Calculated properties

Task: estimate the r2SCAN+rVV10 result for SrNi₂Ge (space group P6₃/mmc, No. 194).
Answer: density of states within about 0.4 eV of the Fermi level 0.569 states/eV per atom

Q: What does LDA give for the point defect Au_Co in VCo₃ (space group Pm3̄m, No. 221) (substituted fraction x = 1/24)?
A: The density of states within about 0.4 eV of the Fermi level is 1.010 states/eV per atom.

Q: What does r²SCAN give for the point defect V_Pd⁰ (site 4 of 4) in Ca₂MnPd₉ (space group P4/mmm, No. 123) (periodic cell with 24 atoms)?
A: The density of states within about 0.4 eV of the Fermi level is 0.667 states/eV per atom, the spin polarisation near the Fermi level is -6.22 %, the net spin moment of the cell is 9.878 μB and the largest spin moment on one atom is 4.318 μB.

Q: What does PBEsol give for CuInGe₂O₆ (space group R3, No. 146)?
A: The density of states within about 0.4 eV of the Fermi level is 0.669 states/eV per atom.

Task: estimate the WC+SOC result for NiAs-type IrSn (space group P63/mmc).
Answer: density of states within about 0.4 eV of the Fermi level 0.480 states/eV per atom

Task: estimate the PBEsol result for the point defect V_C⁰ (site 1 of 3) in Sn₃Ge₈C₃ (space group Cm, No. 8) (periodic cell with 42 atoms).
Answer: density of states within about 0.4 eV of the Fermi level 0.185 states/eV per atom

Task: estimate the HSE06 result for the point defect Mgᵢ⁰ in Mg₂ZnGa₉ (space group P4/mmm, No. 123) (periodic cell with 24 atoms).
Answer: density of states within about 0.4 eV of the Fermi level 0.267 states/eV per atom

Q: What does r²SCAN give for a neutral Co-on-Cu antisite (next to 5 Al, 2 Co and 4 Cu) in CoCu5Al4 (space group C2/m) (30-atom cell)?
A: The density of states within about 0.4 eV of the Fermi level is 0.344 states/eV per atom, the spin polarisation near the Fermi level is -23.30 %, the net spin moment of the cell is 6.21 μB and the largest spin moment on one atom is 1.744 μB.

Task: estimate the WC result for LaPtGe₃ (space group P2/m, No. 10).
Answer: density of states within about 0.4 eV of the Fermi level 0.347 states/eV per atom

Task: estimate the r2SCAN+SOC result for Mo₄C₃ (space group R3m, No. 160) (remark: doubtful: the average over energy may be far from the value at the Fermi level itself, and can even change the other way).
Answer: density of states within about 0.4 eV of the Fermi level 0.541 states/eV per atom

Q: What does HSEsol+SOC give for Sr substituting for Ba in Ba2PdCuAl6 (space group R-3m) (1 in 8)?
A: The density of states within about 0.4 eV of the Fermi level is 0.231 states/eV per atom.

Q: What does r2SCAN+SOC give for LaAu₅ (space group P6/mmm, No. 191)?
A: The density of states within about 0.4 eV of the Fermi level is 0.510 states/eV per atom.